Computed values

WC run on La2 Lu1 O6 Y1 (R3) (remark: doubtful: it includes the strain energy of another functional's geometry) finished: energy of mixing ΔE_mix (reference states: LaLuO3 and LaYO3, both in space group R-3) = 0.277 meV/atom